r2SCAN predicts that Ta2O5 [Pmmn] (+0.75% biaxial strain in the (001) plane) (remark: doubtful: it includes the strain energy of another functional's geometry) has an energy relative to the unstrained cell of 0.569 meV/atom. SevenNet-0 (machine-learned potential) predicts that tetragonal perovskite BaTiO3 (-3% uniaxial strain along [001]) has an energy relative to the unstrained cell of 2.071 meV/atom and a uniaxial stress, positive in tension of -1.703 GPa. LDA gives InAl2N3 [P3m1] (+1% uniaxial strain along [11-20]) (remark: doubtful: it includes the strain energy of another functional's geometry) an energy relative to the unstrained cell of 3.391 meV/atom. GFN1-xTB (tight binding) predicts that Co2Ni2GeSi3 [Pm] (-1.5% biaxial strain in the (001) plane, other dimensions held) has an energy relative to the unstrained cell of 5.270 meV/atom and a mean in-plane stress, positive in tension of -4.728 GPa. PBEsol predicts that Ba2CaWS6 [I4/m] (+3% biaxial strain in the (100) plane) has an energy relative to the unstrained cell of 11.85 meV/atom and a mean in-plane stress, positive in tension of 2.615 GPa. rigid-ion Morse (force field) gives MgZnSiO4 [Imma] (+2.4% uniaxial strain along [001]) an energy relative to the unstrained cell of 3.573 meV/atom and a uniaxial stress, positive in tension of 4.849 GPa. PBE predicts that rutile TiO2 (-3% biaxial strain in the (100) plane) has an energy relative to the unstrained cell of 19.22 meV/atom and a mean in-plane stress, positive in tension of -9.664 GPa. PBEsol gives Li2MgPb [P6_3/mmc] (-2.4% biaxial strain in the (10-10) plane) an energy relative to the unstrained cell of 5.630 meV/atom and a mean in-plane stress, positive in tension of -1.671 GPa. PET-OMat-S (machine-learned potential) gives D023 HfAl3 (+1% uniaxial strain along [001]) an energy relative to the unstrained cell of 0.721 meV/atom and a uniaxial stress, positive in tension of 1.381 GPa. r2SCAN gives vacancy-ordered double perovskite Cs2HfI6 (+1% biaxial strain in the (110) plane) an energy relative to the unstrained cell of 0.575 meV/atom and a mean in-plane stress, positive in tension of 0.197 GPa. SevenNet-l3i5 (machine-learned potential) gives Sr2RuNbO6 [I4/m] (-3% biaxial strain in the (001) plane) an energy relative to the unstrained cell of 19.21 meV/atom and a mean in-plane stress, positive in tension of -7.870 GPa. PBEsol gives Hg5Se4Te [I-4m2] (-1% uniaxial strain along [001]) an energy relative to the unstrained cell of 0.184 meV/atom and a uniaxial stress, positive in tension of -0.188 GPa. MACE-MPA-0 (machine-learned potential) predicts that MnCoPdNi [Pmmm] (-1% biaxial strain in the (001) plane) has an energy relative to the unstrained cell of 1.703 meV/atom and a mean in-plane stress, positive in tension of -2.177 GPa. MACE-MPA-0 (machine-learned potential) predicts that Al4NPAs2 [Cm] (+3% biaxial strain in the (001) plane, other dimensions held) has an energy relative to the unstrained cell of 18.54 meV/atom and a mean in-plane stress, positive in tension of 4.899 GPa. PBEsol predicts that K4CdP2 [R-3m] (+1.6% uniaxial strain along [11-20], other dimensions held) has an energy relative to the unstrained cell of 0.850 meV/atom and a uniaxial stress, positive in tension of 0.478 GPa. Tersoff (force field) gives C5Si7 [P3m1] (+5.4% shear strain between [1-100] and [0001]) an energy relative to the unstrained cell of -86.05 meV/atom and a shear stress of 6.050 GPa. GFN1-xTB (tight binding) gives InGa4P3As2 [R3m] (+1% biaxial strain in the (10-10) plane) an energy relative to the unstrained cell of 1.812 meV/atom and a mean in-plane stress, positive in tension of 1.228 GPa. MACE-MPA-0+D3(BJ) (machine-learned potential) gives Cu2CdSnO4 [C2/m] (+2% biaxial strain in the (001) plane) an energy relative to the unstrained cell of 6.787 meV/atom and a mean in-plane stress, positive in tension of 3.782 GPa. LDA gives Sn2GeTe3 [P-3m1] (-1.2% uniaxial strain along [1-100]) an energy relative to the unstrained cell of 0.466 meV/atom and a uniaxial stress, positive in tension of -0.566 GPa. MACE-MPA-0 (machine-learned potential) gives W2MoCrN4 [P-3m1] (+1.5% uniaxial strain along [11-20], other dimensions held) an energy relative to the unstrained cell of 4.045 meV/atom and a uniaxial stress, positive in tension of 8.629 GPa. r2SCAN predicts that hexagonal Li3P (+1% biaxial strain in the (11-20) plane) has an energy relative to the unstrained cell of 0.889 meV/atom and a mean in-plane stress, positive in tension of 0.988 GPa. PBEsol gives HfTi3O8 [C2/m] (+3% biaxial strain in the (100) plane, other dimensions held) (remark: doubtful) an energy relative to the unstrained cell of 30.86 meV/atom. PET-MAD-S 1.6 (machine-learned potential) gives Mg2Zn3O5 [R3m] (-2.25% biaxial strain in the (11-20) plane) an energy relative to the unstrained cell of 8.343 meV/atom and a mean in-plane stress, positive in tension of -4.886 GPa. r2SCAN+rVV10 predicts that gamma-InSe (+1% biaxial strain in the (0001) plane) has an energy relative to the unstrained cell of 1.537 meV/atom and a mean in-plane stress, positive in tension of 0.822 GPa.